DFT results

CsNaBi2Ti4O12 in Amm2, No. 38, under biaxial strain of -1.5% in the (001) plane, other dimensions fixed by r2SCAN meta-GGA (remark: doubtful) => reciprocal of the direction-averaged inverse hole effective mass 1.468 m_0
MgCoAl4O8 in F-43m by r2SCAN meta-GGA => reciprocal of the direction-averaged inverse hole effective mass 4.187 m_0, highest spin magnetic moment among all atomic sites 2.522 μB
orthorhombic tridymite (silicon(IV) oxide) in C2221, No. 20, [100] axis strained uniaxially by +1% by MS-B86bl (remark: doubtful) => reciprocal of the direction-averaged inverse hole effective mass 2.071 m_0
MgLu2HfO6 in R3, No. 146 by DFT (PBEsol) (remark: doubtful) => reciprocal of the direction-averaged inverse hole effective mass 1.296 m_0
SnO (tin(II) oxide) in Pca21, No. 29, [100] axis strained uniaxially by -1.5% by rev-vdW-DF2 => reciprocal of the direction-averaged inverse hole effective mass 1.095 m_0, median optical transition energy 4.191 eV, energy relative to the unstrained structure 0.853 meV per atom, uniaxial tensile stress (negative in compression) -0.695 GPa
C8H10N2 in P21/c, at 4 GPa by rVV10 => reciprocal of the direction-averaged inverse hole effective mass 1.381 m_0
Na2ZnSnSe4 in Fmm2, No. 42 by DFT (PBEsol) => reciprocal of the direction-averaged inverse hole effective mass 0.660 m_0, energy per atom referenced to the I-42m-ordered phase with 100% unlike pairs 18.66 meV per atom
CdMnSe2 in Cm, No. 8 by DFT-LDA (remark: doubtful) => reciprocal of the direction-averaged inverse hole effective mass 0.673 m_0
CdMg7S6Se2 in P3m1, No. 156, +1% biaxial strain parallel to (0001) by MS0 => reciprocal of the direction-averaged inverse hole effective mass 0.709 m_0
InSnCrCl6 in P3, No. 143, sheared by +1.5% between the [1-100] and [11-20] axes by r²SCAN+rVV10 => reciprocal of the direction-averaged inverse hole effective mass 1.975 m_0, highest spin magnetic moment among all atomic sites 2.770 μB, energy relative to the unstrained structure 0.262 meV per atom, shear stress σ_s 0.226 GPa
RbIBr2 (rubidium dibromoiodate) in R-3m, No. 166, [0001] axis strained uniaxially by +1.2% by r2SCAN meta-GGA => reciprocal of the direction-averaged inverse hole effective mass 2.117 m_0, energy relative to the unstrained structure 0.197 meV per atom, uniaxial tensile stress (negative in compression) 0.090 GPa
AlSiO3 in P-31m, No. 162, +1.5% biaxial strain parallel to (0001) by GLLB-SC => reciprocal of the direction-averaged inverse hole effective mass 0.973 m_0
PbHgSe2 in I-42d, No. 122 by r2SCAN meta-GGA => reciprocal of the direction-averaged inverse hole effective mass 0.930 m_0
21R-carborundum in R3m, No. 160, at 4 GPa by revTPSS => reciprocal of the direction-averaged inverse hole effective mass 0.628 m_0; vs lab value: SiC (6H, P63mc): hole mass = 1 m_e (p-type, Hall measurements)
GaBN2 in P-6m2, No. 187, at 3 GPa by TASK (remark: doubtful) => reciprocal of the direction-averaged inverse hole effective mass 0.523 m_0
Ba4Ta2O9 in P63/m, at 12 GPa by DFT-LDA => reciprocal of the direction-averaged inverse hole effective mass 2.056 m_0